compound	symmetry	functional	remark	density of electronic states g(E) within roughly 0.4 eV on either side of the Fermi level [states/eV per atom]
Mo4 Pd4 Ti3 V1	I4mm	HSE12s	-	0.496
Bi2 S7 Sr2	Imma	GAM	doubtful	0.286